boron-doped amorphous silica (4 B per 15 Si, Si30B8O72 supercell), reaction B-O + H2 → B-H + H-O of one molecule with one B-O bond, activated complex at one representative 1.36 Å bond, target B linked to 3 O, leaving-group O linked to 1 B and 1 Si at 149° to that bond | r²SCAN+rVV10 (remark: the glass is a bond-switching model) | imaginary wavenumber with the rest of the glass held still 1316 cm-1 | distance from the attacked B to the leaving O 1.60 Å | distance from the attacked B to the molecule's attacking H 1.39 Å | distance from the molecule's attacking H to the transferred H 1.07 Å | distance from the leaving O to the transferred H 1.19 Å
B/P co-doped amorphous silica (3 B and 2 P per 14 Si, Si28B6P4O75 supercell), reaction Si-O + H2S → Si-SH + H-O of one molecule with one Si-O bond, transition structure for scission of a representative 1.61 Å bond in a 150° Si–O–Si bridge, target Si bound to 4 O, departing O to 2 Si | r²SCAN+rVV10 (remark: the glass is a bond-switching model) | imaginary wavenumber with the rest of the glass held still 200 cm-1 | distance from the attacked Si to the leaving O 1.85 Å | distance from the attacked Si to the molecule's S 2.37 Å | distance from the molecule's S to the transferred H 1.79 Å | distance from the leaving O to the transferred H 1.09 Å